Computed values

Crystal & Symmetry & System & Method & Remark & Result \\
\hline
GeSn2N4 & Pm & at 6 GPa & r²SCAN & doubtful & direction-averaged hole mass m$_{h}$ (harmonic mean) 1.752 m_e \\
Pb$_{2}$ZrTiO$_{6}$ & Pmm2 & +1% (001) biaxial strain & r²SCAN & doubtful & direction-averaged hole mass m$_{h}$ (harmonic mean) 0.574 m_e \\
α-B$_{6}$O & - & uniaxial strain ε = -3% along [0001] & r²SCAN & - & direction-averaged hole mass m$_{h}$ (harmonic mean) 0.483 m_e; strain energy 10.39 meV/atom; longitudinal stress in uniaxial tension (+) or compression (−) -15.07 GPa \\
Ba$_{2}$Ti$_{2}$O$_{5}$S & Pmm2 & - & GGA-PBE & - & direction-averaged hole mass m$_{h}$ (harmonic mean) 1.042 m_e \\
MgGeSb2 & Pna21 & +0.5% biaxial strain in the (001) plane & GGA-PBEsol & - & direction-averaged hole mass m$_{h}$ (harmonic mean) 0.094 m_e; strain energy 0.376 meV/atom; mean biaxial stress (tension positive) 0.410 GPa \\
Hf$_{3}$ZrO$_{8}$ & Pmm2 & - & r²SCAN+rVV10 & doubtful & direction-averaged hole mass m$_{h}$ (harmonic mean) 1.256 m_e \\
GeSi$_{15}$ & Amm2 & -0.8% (010) biaxial strain & GGA-PBEsol & - & direction-averaged hole mass m$_{h}$ (harmonic mean) 0.214 m_e; strain energy 1.644 meV/atom; mean biaxial stress (tension positive) -1.633 GPa \\
GeO & Cmc2$_{1}$ & pressure: 1 GPa & LDA & - & direction-averaged hole mass m$_{h}$ (harmonic mean) 1.023 m_e \\
HfZrTi$_{2}$O$_{8}$ & Pm & uniaxial strain ε = +1.5% along [010] & GGA-PBEsol & - & direction-averaged hole mass m$_{h}$ (harmonic mean) 2.428 m_e; strain energy 1.194 meV/atom; longitudinal stress in uniaxial tension (+) or compression (−) 1.394 GPa \\
La$_{2}$LuAl$_{3}$O$_{9}$ & Cmmm & pressure: 6 GPa & r²SCAN & - & direction-averaged hole mass m$_{h}$ (harmonic mean) 0.872 m_e \\
Ge$_{8}$SSe$_{7}$ & Cm & +0.8% (001) biaxial strain & LDA & doubtful & direction-averaged hole mass m$_{h}$ (harmonic mean) 0.446 m_e \\
Cd5ZnS5Se & P2 & -3% uniaxial strain along [001] & r²SCAN & - & direction-averaged hole mass m$_{h}$ (harmonic mean) 0.368 m_e; strain energy 2.569 meV/atom; longitudinal stress in uniaxial tension (+) or compression (−) -0.944 GPa \\
Ga$_{2}$Al$_{3}$N$_{5}$ & I-4m2 & pressure: 6 GPa & r²SCAN & - & direction-averaged hole mass m$_{h}$ (harmonic mean) 0.686 m_e \\
inverse spinel Zn$_{2}$SnO$_{4}$ & Imma & - & GGA-PBE & doubtful & direction-averaged hole mass m$_{h}$ (harmonic mean) 1.752 m_e \\
Ga3AlP3As & Cm & - & r²SCAN & - & direction-averaged hole mass m$_{h}$ (harmonic mean) 0.233 m_e \\
fluorite ThO$_{2}$ & - & -2% (001) biaxial strain & GGA-PBEsol & doubtful & direction-averaged hole mass m$_{h}$ (harmonic mean) 1.167 m_e \\